DFT results

[Co(C<sub>2</sub>H<sub>8</sub>N<sub>2</sub>)(H<sub>2</sub>O)<sub>4</sub>]²⁺ dissolved in water, octahedral, quartet, ligand bound by 2 amine N; ligand, in any protonation state: ethylenediamine
functional: B3LYP-D4/C-PCM with 12 explicit outer waters
average Co–N(amine) bond length: 2.149 Å
mean Co–O(water) bond distance: 2.168 Å
number of H-bonds donated to outer-shell waters: 8
number of H-bonds accepted from outer-shell waters: 3

a-SiO<sub>2</sub>, 1.4 free OH per square nanometre, ligand transfer O* + SF4 → O-SF3* + F*, which hands F to a top Si atom (originally bonded to 4 O), surface area of 1.45 nm² per cell
functional: r2SCAN+rVV10
remark: not checked against measurements; one patch of a glass that a learned potential made; the site is in a strained three-membered ring; the surface is metastable, as it has a lower form
adsorption energy before reaction (negative if bound): -0.54 eV

gaseous GeMeF2⁺, singlet, cation of: difluoro(methyl)germanium
functional: ωB97X-D3(BJ)
Hirshfeld charge q(Ge): 0.97 e
total Hirshfeld charge of the methyl group: 0.27 e
per-atom F Hirshfeld charge: -0.12 e

O vacancy with 2 added H atoms near the amorphous HfO<sub>2</sub>/amorphous In<sub>3</sub>GaZn<sub>2</sub>O<sub>8</sub> interface, 6.4 angstroms inside the In<sub>3</sub>GaZn<sub>2</sub>O<sub>8</sub> (amorphous) from interface 1
functional: r2SCAN
remark: one site in one model; a lower structure may be missing; not checked against measurements
binding energy of 2 H relative to free atoms (positive = bound), in charge state +2 before and after: 4.77 eV

amorphous In-Zn oxide (In:Zn = 1:5), Zn atom (neighbours O at 1.90, 1.96 and 2.03 Å; H at 1.66 Å; nearest metal Zn at 2.71 Å; 1.66 Å from the defect) at interstitial H (charge -1; as H on metal; nearest metals Zn at 1.7 Å, Zn at 1.9 Å, In at 2.5 Å, Zn at 2.6 Å and Zn at 2.7 Å)
functional: HSE06 ΔSCF on r2SCAN geometries
remark: not checked against measurements; a learned potential made the glass; usually not the lowest form at this charge; without the cell's charged background, about 0.2 eV higher per unit of positive charge
zinc 2p core-level binding energy minus its mean value in the film without defects: -0.40 eV

AlN, layered hexagonal, buckling suppressed by constraint, Lu dopant on 16.7% of cation sites, fully relaxed, single Al<sub>40</sub>Lu<sub>8</sub>N<sub>48</sub> SQS
functional: PBEsol
remark: not checked against measurements
energy above the wurtzite phase: 162.8 meV per formula unit

gas-phase dissociation Mo(NtBu)(OH)2⁻ → Mo(NtBu)(OH)⁻ + OH
functional: ωB97M-V//ωB97X-D3(BJ)
remark: not checked against measurements
E<sub>diss</sub> at 0 K: 4.22 eV

MoO<sub>3</sub> (amorphous, OH: 4.1 nm⁻², Mo native oxide model) vs SiO<sub>2</sub> (amorphous, OH: 4.1 nm⁻²), initial uptake of RuO4 with no inhibitor, precursor partial pressure 10 Pa
functional: transition-state theory on optB88-vdW//r2SCAN+rVV10 (no better than guessing on published processes)
remark: r2SCAN+rVV10 missed its lab check on sticking probabilities; first steps on ideal surfaces, not a film's selectivity; one patch of a glass that a learned potential made; the limits are for a further step that takes 1 s or no time; the slab has a lower form; this approach missed its lab check on selectivity; uptake on oxidised Mo is rough
log₁₀ of uptake rate on oxidized Mo over SiO<sub>2</sub> (lower limit, 150 °C): -10.9
log₁₀ of uptake rate on oxidized Mo over SiO<sub>2</sub> (lower limit, 250 °C): -11.0
log₁₀ of uptake rate on oxidized Mo over SiO<sub>2</sub> (lower limit, 350 °C): -11.1
log10 of the oxidized-Mo/SiO<sub>2</sub> uptake rate ratio, upper limit, at 150 °C: 14.1
log10 of the oxidized-Mo/SiO<sub>2</sub> uptake rate ratio, upper limit, at 250 °C: 14.1
log10 of the oxidized-Mo/SiO<sub>2</sub> uptake rate ratio, upper limit, at 350 °C: 14.1

borosilicate glass (Si<sub>30</sub>B<sub>8</sub>O<sub>72</sub> model, Si:B = 15:4), reaction Si-O + HF → Si-F + H-O of one molecule with one Si-O bond, in the product state after cleavage of one typical Si–O bond (length 1.61 Å, Si–O–Si angle 148°, Si center bound to 4 O, departing O to 2 Si)
functional: r2SCAN+rVV10
remark: the glass is a bond-switching model
attacked-Si Bader charge: 3.28 e
Bader charge on the leaving O atom: -1.47 e
Bader effective charge of the F atom originating from the molecule: -0.85 e
Bader charge of the transferred hydrogen: 0.66 e

MFM capacitor at V = 0 (film: Pca21 Hf<sub>0.5</sub>Zr<sub>0.5</sub>O<sub>2</sub> (111), both electrodes: Ru (0001)), 6 cation planes thick, ordered alloy, hcp Ru strained to fit the film, abrupt single-domain model, polarization counted from cubic fluorite, with 1/2 O removed and 1/2 N added for each outermost cation at its top interface, polarized away from the top interface, at the interface that the polarization points toward
functional: r2SCAN+rVV10
remark: not checked against measurements
area-normalised count of contacts from film oxygen to electrode ruthenium: 6.6 per nm²
minimum O(film)–Ru(electrode) interatomic distance d<sub>min</sub>: 2.04 Å
mean contact distance d(O_film–Ru_electrode): 2.09 Å
area-normalised count of contacts from film zirconium to electrode ruthenium: 17.7 per nm²
minimum Zr(film)–Ru(electrode) interatomic distance d<sub>min</sub>: 2.95 Å
mean contact distance d(Zr_film–Ru_electrode): 3.40 Å

a 2-atom Au cluster on bare GaN(10-10), lowest heaped or upright form
functional: r2SCAN+rVV10
d<sub>min</sub>(Au-Au) in the cluster: 2.48 Å
shortest bond length to surface N: 2.13 Å
net Bader charge of the cluster: -0.19 e
cluster net spin magnetic moment from Hirshfeld analysis: 0.0 Bohr magnetons
binding energy of the cluster to the surface, relative to the free cluster in the same frozen geometry (positive if bound): 2.49 eV

gas-phase DEA reaction Nb(SiH<sub>3</sub>)F<sub>4</sub> + e⁻ → Nb(SiH<sub>3</sub>)F<sub>3</sub>⁻ + F
functional: r2SCAN-D4//ωB97X-D3(BJ)
remark: not checked against measurements
thermodynamic threshold (T = 0 K): 3.74 eV

low-density a-InGaZnO<sub>4</sub> (ρ = 5.24 g/cm³), Ga atom (bonded to 4 O at 1.80 to 1.95 Å), quenched, defect-free, sample ID 5
functional: LAK on r2SCAN geometries
remark: such values missed their lab check; a learned potential made the glass
gallium-71 quadrupolar coupling C_Q: 24.4 MHz

a-HfO<sub>2</sub> on a-InGaZn<sub>4</sub>O<sub>7</sub>, Hf atom (bonded to 8 O at 2.05 to 2.49 Å; 5.9 Å into the amorphous HfO2 from the interface) in a stack
functional: HSE06 ΔSCF
remark: atoms' shifts narrowly missed their lab check; one small model of the interface; the frozen core made Hf's shifts 21% too large in test molecules
hafnium 4f binding energy minus its average over the interior of the amorphous HfO<sub>2</sub> layer: -0.32 eV

gaseous SiCl3(acac), name: (acetylacetonato)trichlorosilane
functional: binary-encounter-Bethe (BEB) theory on Hartree-Fock orbitals with an ωB97M-V threshold
remark: not checked against measurements
rate coefficient for ionization by electron impact (Maxwell–Boltzmann distribution, k_BT_e = 2 eV): 4.1e-16 m³/s
rate coefficient for ionization by electron impact (Maxwell–Boltzmann distribution, k_BT_e = 3 eV): 3.8e-15 m³/s
rate coefficient for ionization by electron impact (Maxwell–Boltzmann distribution, k_BT_e = 5 eV): 2.7e-14 m³/s
rate coefficient for ionization by electron impact (Maxwell–Boltzmann distribution, k_BT_e = 10 eV): 1.6e-13 m³/s

gaseous ZrCl(NH2)3⁻, doublet, anion of: triamidochlorozirconium
functional: ωB97X-D3(BJ)
remark: the ion is at best metastable
Hirshfeld charge q(Zr): 0.34 e
Hirshfeld charge q(Cl): -0.43 e
minimum q<sub>Hirshfeld</sub> among the NH₂ ligands: -0.31 e
highest charge on a coordinated NH₂ group from Hirshfeld population analysis: -0.30 e
Hirshfeld spin density on Zr: 0.87
Hirshfeld spin density on Cl: 0.04